According to r2SCAN meta-GGA, a thin film exposing the (101̄1) face of MgB₂ (about 11 Å thick, with Al for the outermost Mg) has a computed Eg of 0.00 eV.
At the HISS+SOC level, the (112̄0) ZnGa₄As₄S surface in No. 160 (4.0 Å film) shows a computed Eg of 2.56 eV.
According to GGA-PBEsol, the (110) HfNb₂Mo surface in No. 123 (9.1 Å film) has a computed Eg of 0.00 eV.
At the HISS level, the (100) surface of LaPtGe3 in P2/m (17.0 Å film) shows a computed Eg of 0.00 eV.
At the HSE06 hybrid DFT level, a freestanding sheet of WReS₄ in No. 59 (2 layers) shows a computed Eg of 0.00 eV.
At the GGA-PBEsol level, Lu2NbVO8 in I-4m2 shows a computed Eg of 3.30 eV.
At the rVV10 level, a freestanding sheet of V₂MoS₆ in No. 12 (2 layers) shows a computed Eg of 0.00 eV.
At the r2SCAN meta-GGA level, the (010) SrSbO₂Cl surface in No. 11 (4.2 Å film) shows a computed Eg of 3.17 eV.
According to HISS, the (100) surface of TiMo in Pmmn (6.6 Å film) has a computed Eg of 0.00 eV.
At the HSE06 hybrid DFT level, the (100) SrPtAuSn₂ surface in No. 129 (9.4 Å film) shows a computed Eg of 0.00 eV.
At the r2SCAN meta-GGA level, SrGa₂S₄ in No. 97 shows a computed Eg of 3.14 eV. In experiments on SrGa2S4 (orthorhombic, Fddd), the band gap is 4.4 eV.
According to HSE06 hybrid DFT, AuSb in Fm-3m has a computed Eg of 0.00 eV.
At the r2SCAN+rVV10 level, the (11-20) surface of RbKZn2P2 in P-3m1 (4.0 Å film) shows a computed Eg of 1.74 eV.
According to r2SCAN+rVV10, the (001) Rh₃Ni₂CuAl₆ surface in No. 12 (18.7 Å film) has a computed Eg of 0.00 eV.
At the HSEsol level, Ag₃Al₇ in No. 12 shows a computed Eg of 0.00 eV.
At the r2SCAN meta-GGA level, K₂PdS₂ in No. 36 shows a computed Eg of 1.36 eV.
At the HSE12s level, FeZn₃ in No. 139 shows a computed Eg of 0.00 eV.
At the GGA-PBEsol level, the (110) HfRuFeGa surface in No. 216 (4.3 Å film) shows a computed Eg of 0.00 eV.
According to HSE06 hybrid DFT, a freestanding sheet of ZrSn₂PtSe₈ in No. 5 (1 layer) has a computed Eg of 1.45 eV.
At the r2SCAN meta-GGA level, Y₃Pb₂Si₂ in No. 2 shows a computed Eg of 0.00 eV.
According to GGA-PBEsol, Ca₅NbO₆ in No. 12 has a computed Eg of 0.00 eV.
According to HSE06+D3, BaSeS in No. 63 has a computed Eg of 1.95 eV.
At the HSE12s level, La₂CoPtGe₄ in No. 38 shows a computed Eg of 0.00 eV.
At the HSE12s level, Hf4Zr2C3O2 in C2 shows a computed Eg of 0.00 eV.
At the HSE06 hybrid DFT level, the (110) In₂GeTe surface in No. 122 (6.8 Å film) shows a computed Eg of 0.87 eV.
At the HSE06 hybrid DFT level, the (001) Ba₂MgO₃ surface in No. 15 (6.2 Å film) shows a computed Eg of 3.63 eV.
According to rVV10, a sheet of HfZr2S3Se3 in R3 (2 layers) has a computed Eg of 0.69 eV.
According to r2SCAN meta-GGA, the (100) ordered Mg₀.₂Cd₀.₄Hg₀.₄Se surface in No. 119 (4.3 Å film) has a computed Eg of 1.75 eV.
According to optPBE-vdW, Cs₃KNiO₄ in No. 8 has a computed Eg of 0.00 eV.
At the HSE06 hybrid DFT level, In5P2Sb3 in Imm2 shows a computed Eg of 0.34 eV.
At the sX-LDA level, HfSe₂ in No. 29 shows a computed Eg of 1.10 eV. When HfSe2 (CdI2 type, P-3m1) is measured, the band gap is 1.13 eV (indirect, optical absorption).
According to GGA-PBEsol, Al₂SeSTe in No. 9 has a computed Eg of 2.45 eV.